When the Ag_Zn-Si_Zn complex in zincite (ZnO) (charge +2, spin 1/2, about C1 symmetry, nucleus: Ag with 3 O at 2.06 to 2.13 Å, part of the defect and with the most spin) is calculated with HSE06 hybrid DFT (remark: transition-metal guests' couplings missed their lab check; the orbital term is left out, and may be large), the ¹⁰⁷Ag isotropic hyperfine parameter A_iso is 96.9 MHz and the axial component b of the ¹⁰⁷Ag hyperfine tensor (A∥ = A_iso + 2b) is 27.5 MHz.